First-principles data

At the PBEsol level, hcp Zn (at 5 GPa) shows a resistivity times mean free path, ρλ (in the basal plane) of 10.38 10⁻¹⁶ Ω m² and a resistivity times mean free path, ρλ (along c) of 7.084 10⁻¹⁶ Ω m².